Computed values

| crystal | space group | case | method | remark | result | experiment |
|---|---|---|---|---|---|---|
| Zr3P | P42/n, tetragonal | (101) surface | r²SCAN | - | surface energy 1.88 J/m2 | - |
| Al6Ni5 | Immm, orthorhombic | (112) surface, spin-restricted | r²SCAN | - | surface energy 1.90 J/m2 | - |
| La9C56 | C2/m, monoclinic | - | r2SCAN+rVV10 | - | magnetic moment 0.00 Bohr magnetons per atom | - |
| Ga3Pa | P63/mmc, hexagonal | (10-10) surface | r²SCAN | - | surface energy 1.31 J/m2 | - |
| YIrS3 | Cmcm | (130) surface | HSE06, as a correction to r2SCAN | - | IP_HSE06 5.19 eV; HSE06 electron affinity 3.66 eV | - |
| IrGaLa2O6 | P21/c, monoclinic | - | HSE | - | theoretical bandgap energy 3.12 eV | - |
| Bi17RhMg18CaNa17 | P4mm, tetragonal | - | r2SCAN+rVV10 | the magnetic order is undecided | magnetic moment 0.02 Bohr magnetons per atom | - |
| MnMgO2 | I41/amd, tetragonal | - | r2SCAN+U | - | ΔHf -2.48 eV per atom | - |
| Li2ZnPtTi2O8 | P212121 | - | r²SCAN | - | G-modulus 57 GPa; elastic modulus 149 GPa | - |
| W2Mn4Fe8Si4Bi5 | Cmmm | - | r²SCAN | - | volume per atom 16.6 Å3/atom | - |
| Sr3NaSiS3 | P-42m, tetragonal | - | HSE | - | theoretical smallest direct gap 1.12 eV; theoretical electronic band gap Eg with SOC included 0.72 eV | - |
| Sn3TiF12 | P-1, triclinic | - | r²SCAN | - | volume per atom 15.2 Å3/atom | - |
| Pt2GaAl | P21 | - | r2SCAN+rVV10 | - | calculated density 13.89 g cm⁻³; formation energy with respect to competing phases 7 meV atom⁻¹; cohesive energy of the solid 5.64 eV per atom; N(EF) 0.18 per eV per atom | - |
| Tl2Cd23Be5S30 | P1 | (102) surface | r²SCAN | - | surface energy 0.53 J/m2 | - |
| Al2Te3 | Cc, monoclinic | - | r²SCAN | - | ΔHf -0.54 eV per atom | Al2Te3 (phase not stated): formation enthalpy -78 kcal/mol (298 K, combustion microbomb calorimetry) |
| LiCs2Ge3As | P213, cubic | - | HSE | - | volume per atom 31.8 Å3/atom | - |